Calculated properties

YCuAs2 (I4/mmm, #139)
functional: DFT-r2SCAN
crystal density: 6.70 g/cm³
E_hull (compound itself excluded from the hull): 15 meV/atom
cohesive energy: 4.36 eV per atom
electronic density of states at the Fermi level N(EF): 0.19 per eV per atom

CoAl3O6 (R3, #146)
functional: DFT-HSE06
computed band gap Eg: 4.8 eV